First-principles data

Q: What does r2SCAN meta-GGA give for HfVW2O10 (Cm)?
A: The density of states within about 0.4 eV of the Fermi level is 0.124 states/eV per atom, the spin polarisation near the Fermi level is 76.08 % and the largest spin moment on one atom is 0.730 μB.

Q: What does r2SCAN meta-GGA give for HfCoPt2 (P4/mmm)?
A: The density of states within about 0.4 eV of the Fermi level is 0.354 states/eV per atom, the spin polarisation near the Fermi level is -62.53 % and the largest spin moment on one atom is 1.200 μB.

Task: estimate the r²SCAN-L result for TaV4Ni (Cmmm).
Answer: density of states within about 0.4 eV of the Fermi level 1.201 states/eV per atom

Q: What does HSE06 hybrid DFT give for YPd9In2 (P4/mmm)?
A: The density of states within about 0.4 eV of the Fermi level is 0.446 states/eV per atom.

Task: estimate the r2SCAN meta-GGA result for the Al_Ga defect in Ba2GaSn6 (Fm-3m) (1 in 4).
Answer: density of states within about 0.4 eV of the Fermi level 0.502 states/eV per atom

Q: What does HSE06 hybrid DFT give for La3YSb4 (Cmmm)?
A: The density of states within about 0.4 eV of the Fermi level is 0.088 states/eV per atom.

Task: estimate the HSE06 hybrid DFT result for the Vac_Au⁰ defect (site 4 of 5) in PtAu15 (P-6m2) (32-atom cell).
Answer: density of states within about 0.4 eV of the Fermi level 0.260 states/eV per atom

Q: What does r2SCAN meta-GGA give for the Vac_Mo⁰ defect (site 2 of 3) in TaW2Mo3C3 (Cm) (27-atom cell)?
A: The density of states within about 0.4 eV of the Fermi level is 0.407 states/eV per atom.